At the PBEsol level, cubic RuPdZnGa (space group F-43m) shows an intrinsic resistivity at 300 K of 4.5 μΩ·cm.
According to r²SCAN, tetragonal TaNbMo3 (space group I4mm) has an intrinsic resistivity at 300 K of 5.9 μΩ·cm.
At the r²SCAN level, W2IrPt (space group Cmmm) shows an intrinsic resistivity at 300 K of 16.2 μΩ·cm.
At the r²SCAN level, monoclinic Sr2PdSn3 (space group Cm) shows an intrinsic resistivity at 300 K of 52.8 μΩ·cm.
At the PBEsol level, trigonal HfNb3CN3 (space group P3m1) (on the lattice of HfZr3CN3) shows an intrinsic resistivity at 300 K of 45.6 μΩ·cm.
According to PBEsol, Cu3Ge (space group P63/mmc) has an intrinsic resistivity at 300 K of 7.5 μΩ·cm.
At the r²SCAN level, hexagonal NiCo2SiGe (space group P-6m2) (at 6 GPa) shows an intrinsic resistivity at 300 K of 15.8 μΩ·cm.
At the PBEsol level, tetragonal CoNiSn4 (space group P4/mmm) shows an intrinsic resistivity at 300 K of 10.7 μΩ·cm.
At the PBEsol level, tetragonal SrTa2Pt2 (space group I4/mmm) shows an intrinsic resistivity at 300 K of 17.8 μΩ·cm.
At the PBEsol level, tetragonal TiIr2Au (space group P4/mmm) shows an intrinsic resistivity at 300 K of 19.7 μΩ·cm.
At the PBEsol level, tetragonal Mg2Sc2Zr (space group I4/mmm) shows an intrinsic resistivity at 300 K of 34.7 μΩ·cm.
According to PBEsol, monoclinic La4GaPS2 (space group P2/m) (on the lattice of Y4GaPS2) has an intrinsic resistivity at 300 K of 47.8 μΩ·cm.
According to PBEsol, TaAuPtPd (space group I-4m2) has an intrinsic resistivity at 300 K of 37.2 μΩ·cm.
According to r²SCAN, BaAuIn2Si (space group I4mm) has an intrinsic resistivity at 300 K of 22.1 μΩ·cm.
At the r²SCAN level, hexagonal LaScZn4 (space group P6/mmm) shows an intrinsic resistivity at 300 K of 50.1 μΩ·cm.
At the r²SCAN level, monoclinic VMoSi4 (space group C2/m) (on the lattice of TaMoSi4) shows an intrinsic resistivity at 300 K of 23.1 μΩ·cm.
According to PBEsol, orthorhombic Ti3Mo5 (space group Amm2) has an intrinsic resistivity at 300 K of 23.6 μΩ·cm.
According to PBEsol, tetragonal Y3LiCu2 (space group P4/mmm) has an intrinsic resistivity at 300 K of 32.4 μΩ·cm.
According to r²SCAN, Ti3Si5 (space group P-62m) has an intrinsic resistivity at 300 K of 78.4 μΩ·cm.
According to r²SCAN, tetragonal ZrTiAg (space group P4/mmm) has an intrinsic resistivity at 300 K of 35.3 μΩ·cm.
According to PBEsol, tetragonal Zr2Ru (space group I4/mmm) has an intrinsic resistivity at 300 K of 22.4 μΩ·cm.
According to PBEsol, Ag2CuAl6 (space group P-3m1) has an intrinsic resistivity at 300 K of 6.2 μΩ·cm.
According to r²SCAN, fcc Au (+2% uniaxial strain along [110]) has an intrinsic resistivity at 300 K of 2.9 μΩ·cm. When unstrained Au (Fm-3m) is measured, the resistivity is 2.3 μΩ cm (298 K).
According to r²SCAN, orthorhombic CaLaPdAg (space group Amm2) has an intrinsic resistivity at 300 K of 30.7 μΩ·cm.
At the PBEsol level, tetragonal W5Mo (space group P4/mmm) (on the lattice of Nb5Mo) shows an intrinsic resistivity at 300 K of 8.3 μΩ·cm.
According to r²SCAN, Zn2ZrTi (space group P4mm) has an intrinsic resistivity at 300 K of 54.4 μΩ·cm.
According to r²SCAN, hexagonal Ta4SnC2P (space group P-6m2) has an intrinsic resistivity at 300 K of 25.4 μΩ·cm.
According to PBEsol, monoclinic WMoSiGe3 (space group Cm) has an intrinsic resistivity at 300 K of 26.7 μΩ·cm.
According to PBEsol, C54 TiSi2 (space group Fddd) (+1% biaxial strain in the (010) plane) has an intrinsic resistivity at 300 K of 11.5 μΩ·cm. As measured, unstrained TiSi2 (C54, Fddd) has a resistivity of 15 μΩ cm (approximate).
According to r²SCAN, tetragonal TiPtPd2 (space group P4/mmm) (on the lattice of HfPtPd2) has an intrinsic resistivity at 300 K of 17.2 μΩ·cm.
At the r²SCAN level, trigonal Hf4Ga2CN (space group P-3m1) shows an intrinsic resistivity at 300 K of 30.0 μΩ·cm.
At the r²SCAN level, hexagonal HfPtZn4 (space group P6/mmm) shows an intrinsic resistivity at 300 K of 16.7 μΩ·cm.